Computed values

- Ti6Sn2O [P-3m1]: LDA electronic density of states near the Fermi level (within about 0.2 eV) 1.018 states/eV per atom
- titanium nitride: MS-B86bl electronic density of states near the Fermi level (within about 0.2 eV) 0.405 states/eV per atom, average band velocity magnitude at EF 7.371 10⁵ m/s
- D019 MoCo3 [P63/mmc]: OFR2 electronic density of states near the Fermi level (within about 0.2 eV) 0.718 states/eV per atom, spin polarisation near the Fermi level 0.33 %, largest atomic spin magnetic moment 0.457 Bohr magnetons
- CaCu4In [F-43m], -0.75% uniaxial strain along [001]: HSE03 electronic density of states near the Fermi level (within about 0.2 eV) 0.411 states/eV per atom, strain-induced change in total energy 0.230 meV/atom, uniaxial stress (+ tensile, − compressive) -0.614 GPa